First-principles data

Formula & Symmetry & Method & Remark & Result \\
\hline
Hf4C2BiTe & P-6m2 & DFT-r2SCAN & - & reflectance (450 nm) 41 %; reflectance (550 nm) 51 %; reflectance (633 nm) 55 %; reflectance (650 nm) 55 % \\
intermetallic LaRhZnIn$_3$ & #51 & DFT-r2SCAN & - & unscreened plasma energy of free electrons 3.72 eV; least unscreened plasma energy over polarisations 3.33 eV; lowest plasmon 12.72 eV; plasmonic quality −ε1/ε2 at 633 nm 0.02; sunlight absorbed by an opaque piece 44 %; daylight through a 10 nm film 19 % \\
AcGaZrO$_5$ (actinium gallium zirconium oxide) & #15 & DFT-r2SCAN & - & mean electron mass 0.47 m_e \\
Zn4Te3Se & P-43m & r2SCAN+rVV10 & - & electrons per atom (filled shells, Zn 3d) 10; band centre from the valence band top (filled shells, Zn 3d) -6.86 eV; electrons per atom (filled shells, Te 5s) 1.9; band centre from the valence band top (filled shells, Te 5s) -11.15 eV; electrons per atom (filled shells, Te 5p) 5.1; band centre from the valence band top (filled shells, Te 5p) -2.41 eV \\
CuMnCrSe$_4$ (copper manganese chromium selenide) & #74 & DFT-r2SCAN & - & states at the Fermi level per eV per atom of its element (Cu 3d) 0.28; states at the Fermi level per eV per atom of its element (Mn 3d) 0.24; states at the Fermi level per eV per atom of its element (Cr 3d) 0.12; states at the Fermi level per eV per atom of its element (Se 4p) 0.32 \\
Y$_2$CrPt$_3$Si$_4$ (yttrium chromium platinum silicide) & #115 & DFT-r2SCAN & - & states at the Fermi level per eV per atom of its element (Y 4d) 0.42; states at the Fermi level per eV per atom of its element (Cr 3d) 0.49; states at the Fermi level per eV per atom of its element (Pt 5d) 0.14; states at the Fermi level per eV per atom of its element (Si 3p) 0.19 \\
intermetallic La$_6$CoIr$_2$Pd & #146 & DFT-r2SCAN & - & interband ε2 (3 eV) 14; interband ε2 (5 eV) 6.9 \\
intermetallic MoIr$_5$ & #189 & DFT-r2SCAN & - & nearest neighbours (Ir–Ir) 2.70 Å; nearest neighbours (Mo–Ir) 2.72 Å \\
LaMgRu & Cmce & DFT-r2SCAN & - & interband ε2 (3 eV) 14; interband ε2 (5 eV) 6.4 \\
Ca$_2$Rh$_3$O$_8$ (calcium rhodium oxide) & #12 & DFT-r2SCAN & - & shear modulus 48.1 GPa; Young's modulus 129 GPa; Poisson ratio 0.34; density 5.22 g/cm³; hydrostatic bulk modulus 134 GPa; universal anisotropy index 0.66 \\
Cu$_2$C$_3$N$_3$H$_3$I$_2$ & #36 & DFT-r2SCAN & - & electron density of states mass 4.1 m_e; effective density of conduction states at 300 K 2.1e+20 per cm³; distance to the next conduction band 0.11 eV; hole mass 2.2 m_e; hole density of states mass 2.9 m_e; effective density of valence states at 300 K 1.2e+20 per cm³ \\
intermetallic SrIn$_3$Bi$_3$ & #11 & r2SCAN+rVV10 & - & nearest neighbours (In–Bi) 3.04 Å; nearest neighbours (In–In) 3.08 Å; nearest neighbours (Bi–Bi) 3.11 Å; nearest neighbours (Sr–Bi) 3.45 Å \\
HfTiAs2 & P-3m1 & DFT-r2SCAN & - & nearest neighbours (Ti–As) 2.62 Å; nearest neighbours (Hf–As) 2.71 Å \\
intermetallic TiMo$_5$ & #12 & DFT-r2SCAN & metallic, and in good metals electrons carry most of the heat & electronic thermal conductivity by Wiedemann Franz at 300 K 96 W/(m K); bulk over shear modulus 2.38; longitudinal sound speed 6.38 km/s; transverse sound speed 3.31 km/s; mean sound speed 3.70 km/s; Debye temperature 441 K; minimum lattice thermal conductivity 1.2 W/(m K) \\
Mn$_3$FeSi$_4$ (manganese iron silicide) & #146 & DFT-r2SCAN & - & shear modulus 113 GPa; Young's modulus 282 GPa; Poisson ratio 0.25; density 5.96 g/cm³; hydrostatic bulk modulus 191 GPa; universal anisotropy index 0.10 \\
CoRhAl2 & P4/mmm & DFT-r2SCAN & - & states at the Fermi level per eV per atom of its element (Co 3d) 0.25; states at the Fermi level per eV per atom of its element (Rh 4d) 0.16; states at the Fermi level per eV per atom of its element (Al 3p) 0.10 \\
Ba$_3$Ga$_2$Ge$_4$O$_{14}$ & #150 & r2SCAN shifted to the HSE06 gap & - & refractive index at 589 nm (across c) 1.82; refractive index at 589 nm (along c) 1.84 \\
Fe(SO4)F & C2/c & DFT-HSE06 & - & calculated band gap 3.87 eV \\
intermetallic ZrRhAu$_2$ & #129 & DFT-r2SCAN & - & electrons per atom (filled shells, Zr 4d) 3.0; band centre from the Fermi level (filled shells, Zr 4d) -2.95 eV; electrons per atom (filled shells, Rh 4d) 8.3; band centre from the Fermi level (filled shells, Rh 4d) -2.52 eV; electrons per atom (filled shells, Au 5d) 9.6; band centre from the Fermi level (filled shells, Au 5d) -4.91 eV \\
intermetallic La$_2$PtAgZn & #11 & DFT-r2SCAN & - & bulk modulus 54 GPa \\
Ru$_2$TaSi (ruthenium tantalum silicide) & #139 & DFT-r2SCAN & - & resistivity times mean free path along worst axis 48.6 ×10⁻¹⁶ Ω m² \\
V$_3$(PO$_4$)$_4$ & #14 & r2SCAN+U & - & electron density of states mass 2.9 m_e; effective density of conduction states at 300 K 1.3e+20 per cm³; distance to the next conduction band of its spin 0.00 eV; distance to the conduction bottom of the other spin 0.86 eV; hole mass 8.5 m_e; hole density of states mass 7.3 m_e \\
Ni9Ge2Si & P4/mmm & DFT-HSE06 & - & calculated band gap 0.00 eV \\
K$_2$NiO$_2$ (potassium nickel oxide) & #139 & r2SCAN+U & - & largest spin moment within a sphere 1.36 μB \\
IrPSe & Pca21 & DFT-r2SCAN & - & elastic constant (C11) 406 GPa; elastic constant (C12) 75.3 GPa; elastic constant (C13) 75.6 GPa; elastic constant (C22) 375 GPa; elastic constant (C23) 73.8 GPa; elastic constant (C33) 414 GPa \\
CaYAgTeSe$_2$ & #63 & r2SCAN+rVV10 & elastically unstable & elastic constant (C44) -3.0 GPa; elastic constant (C55) 22.6 GPa; elastic constant (C66) 26.9 GPa \\
GdMg2MnH8 & P-3m1 & DFT-r2SCAN & - & energy above hull 8 meV/atom; cohesive energy 2.84 eV/atom; density 4.33 g/cm³ \\
K3MnSc2S6 & C2/m & r2SCAN shifted to the HSE06 gap & - & refractive index at long wavelengths 2.38; electronic permittivity 5.66; refractive index at 589 nm 2.67; birefringence at long wavelengths 0.349; birefringence at 589 nm 0.702; onset of direct absorption at 1 per μm 1.43 eV \\
RaTe$_2$ (radium telluride) & #140 & r2SCAN+rVV10 & - & mean Bader basin volume (Ra) 33.1 Å³; mean Bader basin volume (Te) 45.4 Å³ \\
Mg5In6Ga & Immm & DFT-r2SCAN & - & width of hyperbolic range 0.00 eV; mean interband ε2 from 800 to 2500 nm 61 \\
Mg$_2$NiSi$_2$ (magnesium nickel silicide) & #12 & DFT-r2SCAN & - & colour CIELAB (L*) 73; colour CIELAB (a*) 1; colour CIELAB (b*) -8; colour CIELAB (C*) 8 \\
intermetallic PdIn$_4$ & #139 & DFT-r2SCAN & - & permittivity at 633 nm (ε1) -24; permittivity at 633 nm (ε2) 23 \\